First-principles data

Within r2SCAN+rVV10, cubic gallium arsenide (110) covered by cubic silicon(110) is found to have a work of separation of 2.40 J/m², a shortest distance across of 2.39 Å and an interface dipole of 0.27 eV.
Within HSE06 with spin–orbit coupling, the AlxGa1−xN (x = 0.625)/InxGa1−xN (x = 0.25) heterojunction, coherently strained to (0001)-oriented GaN is found to have an electron barrier from the first layer into the second of -1.373 eV, a theoretical first layer's gap of 4.310 eV and a theoretical second layer's gap of 2.295 eV.
tetragonal cadmium germanium arsenide (110)/tetragonal AlInP2(100) [zincblende (110)], fit 3 was studied in r2SCAN+rVV10 (remark: this method missed its lab check), where its valence offset (film less substrate) equals 0.64 eV and its conduction offset (film less substrate) equals -1.04 eV.
the AlAs1−xPx (x = 0.1875)/gallium arsenide heterojunction, coherently strained to (001)-oriented GaAs was studied in HSE06 with spin–orbit coupling, where its electron barrier from the first layer into the second equals -0.003 eV, its hole barrier from the first layer into the second equals -0.652 eV, its theoretical first layer's gap equals 1.959 eV and its theoretical second layer's gap equals 1.304 eV.